Computed values

According to r2SCAN, SrTeSe [Cc] has an atomic volume of 33.3 Å³/atom.